RbAuSe in Cmcm, +2% biaxial strain in the (001) plane, other dimensions held / PET-OMAD-S+D3(BJ) (machine-learned potential) / strain-induced change in total energy: 3.646 meV/atom / average in-plane stress (σxx + σyy)/2 (tensile > 0): 0.951 GPa
PdSe2 in P21/c, -2% biaxial strain in the (010) plane / rVV10 / strain-induced change in total energy: 6.036 meV/atom / average in-plane stress (σxx + σyy)/2 (tensile > 0): -2.151 GPa